With HSE06, we obtain for Tc on Si's site in β-Si3N4 (P63/m) (net spin 1 μB at charge -2 and 0 μB at charge -3, in a metastable form at charge -3) (remark: one charge is never the lowest (negative U); a lower electronic state was found; such values missed their lab check) a Franck–Condon relaxation energy in charge state -2 after a vertical transition from charge state -3 of 0.95 eV, a Huang–Rhys S of the final charge state -2 after a vertical transition at the geometry of charge state -3 of 33, an effective vibrational energy ħΩ of the charge -2 state along the -2/-3 configuration coordinate of 24 meV, a Franck–Condon relaxation energy in charge state -3 after a vertical transition from charge state -2 of 0.92 eV, a Huang–Rhys S of the final charge state -3 after a vertical transition at the geometry of charge state -2 of 27 and an effective vibrational energy ħΩ of the charge -3 state along the -2/-3 configuration coordinate of 29 meV.
Calculations on the (Sc_Hf–v_O) defect complex in ordered Hf0.5Zr0.5O2 (Pc, monoclinic) (O position, neighbour shell 2 Hf + 2 Zr averaging 2.19 Å, spin moment 1 μB at q = -2, 0 μB at q = -3, metastable at q = -3) with HISS (remark: the pair isn't bound at some charges; such values missed their lab check) yield a Franck–Condon relaxation energy in charge state -2 after a vertical transition from charge state -3 of 0.80 eV, a Huang–Rhys S of the final charge state -2 after a vertical transition at the geometry of charge state -3 of 18, an effective vibrational energy ħΩ of the charge -2 state along the -2/-3 configuration coordinate of 35 meV, a Franck–Condon relaxation energy in charge state -3 after a vertical transition from charge state -2 of 0.71 eV, a Huang–Rhys S of the final charge state -3 after a vertical transition at the geometry of charge state -2 of 16 and an effective vibrational energy ħΩ of the charge -3 state along the -2/-3 configuration coordinate of 34 meV.
Calculations on the (Al_Si–Al_Si) defect complex in 4H-CSi (at two h-type Si lattice sites, spin moment 1 μB in the -1 charge state and 0 μB in the -2 charge state) with HISS (remark: the pair isn't bound at some charges; such values missed their lab check) yield a Franck–Condon relaxation energy in charge state -1 after a vertical transition from charge state -2 of 0.40 eV, a Huang–Rhys S of the final charge state -1 after a vertical transition at the geometry of charge state -2 of 6.0, an effective vibrational energy ħΩ of the charge -1 state along the -1/-2 configuration coordinate of 59 meV, a Franck–Condon relaxation energy in charge state -2 after a vertical transition from charge state -1 of 0.51 eV, a Huang–Rhys S of the final charge state -2 after a vertical transition at the geometry of charge state -1 of 7.0 and an effective vibrational energy ħΩ of the charge -2 state along the -1/-2 configuration coordinate of 67 meV.
With HISS, we obtain for Tc incorporated on the Ga sublattice in cubic gallium arsenide (total magnetization (μB): 1 for q = +1, 0 for q = 0) (remark: such values missed their lab check) a Franck–Condon relaxation energy in charge state +1 after a vertical transition from charge state 0 of 0.08 eV, a Huang–Rhys S of the final charge state +1 after a vertical transition at the geometry of charge state 0 of 3.5, an effective vibrational energy ħΩ of the charge +1 state along the +1/0 configuration coordinate of 21 meV, a Franck–Condon relaxation energy in charge state 0 after a vertical transition from charge state +1 of 0.08 eV, a Huang–Rhys S of the final charge state 0 after a vertical transition at the geometry of charge state +1 of 3.5 and an effective vibrational energy ħΩ of the charge 0 state along the +1/0 configuration coordinate of 22 meV.
With r2SCAN, we obtain for Ag_Zr in monoclinic O2Zr (total magnetization (μB): 1 for q = -2, 0 for q = -3) (remark: such values missed their lab check) a Franck–Condon relaxation energy in charge state -2 after a vertical transition from charge state -3 of 0.94 eV, a Huang–Rhys S of the final charge state -2 after a vertical transition at the geometry of charge state -3 of 40, an effective vibrational energy ħΩ of the charge -2 state along the -2/-3 configuration coordinate of 18 meV, a Franck–Condon relaxation energy in charge state -3 after a vertical transition from charge state -2 of 1.08 eV, a Huang–Rhys S of the final charge state -3 after a vertical transition at the geometry of charge state -2 of 46 and an effective vibrational energy ħΩ of the charge -3 state along the -2/-3 configuration coordinate of 19 meV.
With DD-r²SCAN, we obtain for Cu on Mg's site in MgO (Fm-3m) (net spin 2 μB at charge +1 and 1 μB at charge 0) (remark: such values missed their lab check) a Franck–Condon relaxation energy in charge state +1 after a vertical transition from charge state 0 of 1.27 eV, a Huang–Rhys S of the final charge state +1 after a vertical transition at the geometry of charge state 0 of 18, an effective vibrational energy ħΩ of the charge +1 state along the +1/0 configuration coordinate of 65 meV, a Franck–Condon relaxation energy in charge state 0 after a vertical transition from charge state +1 of 1.41 eV, a Huang–Rhys S of the final charge state 0 after a vertical transition at the geometry of charge state +1 of 19 and an effective vibrational energy ħΩ of the charge 0 state along the +1/0 configuration coordinate of 68 meV.
With r2SCAN, we obtain for the (Zn_In–H_i) defect complex in c-In2O3 (In site, CN = 6 (O), d_avg = 2.19 Å, M = 1 μB (q = +1), 0 μB (q = 0), metastable at q = +1) (remark: from an extrapolated curve; such values missed their lab check) a Franck–Condon relaxation energy in charge state +1 after a vertical transition from charge state 0 of 0.39 eV and a Huang–Rhys S of the final charge state +1 after a vertical transition at the geometry of charge state 0 of 8.6.
Calculations on Te_O in zincite (OZn) (total magnetization (μB): 1 for q = +1, 0 for q = 0) with HSE06 (remark: such values missed their lab check) yield a Franck–Condon relaxation energy in charge state +1 after a vertical transition from charge state 0 of 0.59 eV, a Huang–Rhys S of the final charge state +1 after a vertical transition at the geometry of charge state 0 of 20, an effective vibrational energy ħΩ of the charge +1 state along the +1/0 configuration coordinate of 22 meV, a Franck–Condon relaxation energy in charge state 0 after a vertical transition from charge state +1 of 0.63 eV, a Huang–Rhys S of the final charge state 0 after a vertical transition at the geometry of charge state +1 of 21 and an effective vibrational energy ħΩ of the charge 0 state along the +1/0 configuration coordinate of 23 meV.
With HSE06, we obtain for the (C_Si–F_i) defect complex in diamond cubic Si (total magnetization (μB): 0 for q = +1, 1 for q = 0) (remark: one charge is never the lowest (negative U); such values missed their lab check) a Franck–Condon relaxation energy in charge state +1 after a vertical transition from charge state 0 of 0.21 eV, a Huang–Rhys S of the final charge state +1 after a vertical transition at the geometry of charge state 0 of 6.4, an effective vibrational energy ħΩ of the charge +1 state along the +1/0 configuration coordinate of 33 meV, an effective vibrational energy ħΩ of the charge 0 state along the +1/0 configuration coordinate of 22 meV and an emission linewidth at 0 K for hole capture by the 0 charge state of 0.21 eV.
With HISS, we obtain for Al_Ti in anatase (O2Ti) (total magnetization (μB): 2 for q = +1, 1 for q = 0) (remark: the same atoms are lower as another defect; such values missed their lab check) a Franck–Condon relaxation energy in charge state +1 after a vertical transition from charge state 0 of 1.45 eV, a Huang–Rhys S of the final charge state +1 after a vertical transition at the geometry of charge state 0 of 32, an effective vibrational energy ħΩ of the charge +1 state along the +1/0 configuration coordinate of 40 meV, a Franck–Condon relaxation energy in charge state 0 after a vertical transition from charge state +1 of 1.62 eV, a Huang–Rhys S of the final charge state 0 after a vertical transition at the geometry of charge state +1 of 33 and an effective vibrational energy ħΩ of the charge 0 state along the +1/0 configuration coordinate of 45 meV.
With HSE06, we obtain for Co_Y in bixbyite O3Y2 (at the Y site with 6 O neighbors (average distance 2.28 Å), spin moment 4 μB in the 0 charge state and 3 μB in the -1 charge state) (remark: such values missed their lab check) a Franck–Condon relaxation energy in charge state 0 after a vertical transition from charge state -1 of 1.13 eV, a Huang–Rhys S of the final charge state 0 after a vertical transition at the geometry of charge state -1 of 22, an effective vibrational energy ħΩ of the charge 0 state along the 0/-1 configuration coordinate of 48 meV, a Franck–Condon relaxation energy in charge state -1 after a vertical transition from charge state 0 of 1.21 eV, a Huang–Rhys S of the final charge state -1 after a vertical transition at the geometry of charge state 0 of 25 and an effective vibrational energy ħΩ of the charge -1 state along the 0/-1 configuration coordinate of 43 meV.
Calculations on the (W_Hf–v_O) defect complex in monoclinic HfO2 (on a 3-coordinated O (⟨O–Hf⟩ = 2.08 Å), M = 2 μB (q = +2) and 1 μB (q = +1), metastable structure at q = +2, +1) with HSE06 (remark: such values missed their lab check) yield a Franck–Condon relaxation energy in charge state +2 after a vertical transition from charge state +1 of 1.01 eV, a Huang–Rhys S of the final charge state +2 after a vertical transition at the geometry of charge state +1 of 40, an effective vibrational energy ħΩ of the charge +2 state along the +2/+1 configuration coordinate of 20 meV, a Franck–Condon relaxation energy in charge state +1 after a vertical transition from charge state +2 of 0.98 eV, a Huang–Rhys S of the final charge state +1 after a vertical transition at the geometry of charge state +2 of 37 and an effective vibrational energy ħΩ of the charge +1 state along the +2/+1 configuration coordinate of 21 meV.
Calculations on Al_B in hexagonal BN (total magnetization (μB): 0 for q = 0, 1 for q = -1) with DD-r²SCAN (remark: one charge is never the lowest (negative U); such values missed their lab check) yield a Franck–Condon relaxation energy in charge state 0 after a vertical transition from charge state -1 of 2.06 eV.
With HISS, we obtain for B on Ge's site in α-quartz GeO2 (P3121) (net spin 2 μB at charge +1 and 1 μB at charge 0, in a metastable form at charge +1) (remark: the same atoms are lower as another defect; from an extrapolated curve; such values missed their lab check) a Franck–Condon relaxation energy in charge state +1 after a vertical transition from charge state 0 of 1.38 eV and a Huang–Rhys S of the final charge state +1 after a vertical transition at the geometry of charge state 0 of 39.
Calculations on Ta_i in alpha-OSn (P4/nmm, tetragonal) with DD-RSH-CAM (remark: an unsure finite-size correction; a lower state may be missing; a charge may not be stable; unreliable, as a larger cell changes the relaxation energy greatly; this method missed its lab check on levels) yield a reorganization energy for hole capture by the q = +1 defect of 0.37 eV.
Calculations on the (Be_C–v_C) defect complex in C (Fd-3m, cubic) (total magnetization (μB): 1 for q = +1, 0 for q = 0) with HSE06 (remark: such values missed their lab check) yield a Franck–Condon relaxation energy in charge state +1 after a vertical transition from charge state 0 of 0.16 eV, a Huang–Rhys S of the final charge state +1 after a vertical transition at the geometry of charge state 0 of 2.6, an effective vibrational energy ħΩ of the charge +1 state along the +1/0 configuration coordinate of 64 meV, a Franck–Condon relaxation energy in charge state 0 after a vertical transition from charge state +1 of 0.17 eV, a Huang–Rhys S of the final charge state 0 after a vertical transition at the geometry of charge state +1 of 2.6 and an effective vibrational energy ħΩ of the charge 0 state along the +1/0 configuration coordinate of 68 meV.